a missing indium atom near the interface of In₀.₅Ga₀.₅As coherently grown on InP(001) (depth in InP = 0.8 Å relative to interface 1, first-shell neighbours 2×As, 2×P) was studied in HSE (remark: one site in one model; a metastable level; a broken-symmetry spin state; this method missed its lab check), where its ET,vert(-1→-2) − EV(In₀.₅Ga₀.₅As) equals 0.45 eV, its lattice relaxation energy following the vertical -1 → -2 transition equals 0.25 eV, its ET,vert(-2→-1) − EV(In₀.₅Ga₀.₅As) equals 0.06 eV, its lattice relaxation energy following the vertical -2 → -1 transition equals 0.14 eV and its mass-weighted distortion ΔQ (-1/-2) equals 4.7 amu^½ Å. interstitial O near the interface of Al2O3 on cation-terminated In0.5Ga0.5As(001) (6.0 Å into the In0.5Ga0.5As from interface 2, the lower cation-terminated (001) face of In0.5Ga0.5As against Al2O3, bonded to 1 As + 1 Ga + 1 In at charge +2, bonded to 2 Ga + 2 In at charge -2) was studied in HSE (remark: one site in one model; one charge is only metastable; its depth differs with its charge; this method missed its lab check; includes rebonding), where its ET,vert(+1→0) − EV(In₀.₅Ga₀.₅As) equals 0.99 eV, its lattice relaxation energy following the vertical +1 → 0 transition equals 1.14 eV and its mass-weighted distortion ΔQ (+1/0) equals 20.9 amu^½ Å.